DFT results

CaFeGaO4 in Cmcm, point defect Co_Fe, 1 in 6 / r2SCAN / cell spin magnetic moment 1 μB / largest on-site spin moment 3.830 μB
GaPO2S2 in P1, point defect Cu_i^0, 36-atom cell / SCAN+rVV10 / cell spin magnetic moment 0.999 μB / largest on-site spin moment 0.322 μB